Computed values

Within Boltzmann equation in r2SCAN+U, CaLaCoNbO$_6$ in Pc, No. 7 is found to have a share of the lattice thermal conductivity that is tunnelling between modes at 300 K by the Boltzmann equation in r2SCAN+U of 18.21 % and a mean width of the phonons, as a share of their frequency, at 300 K by the Boltzmann equation in r2SCAN+U of 3.04 %.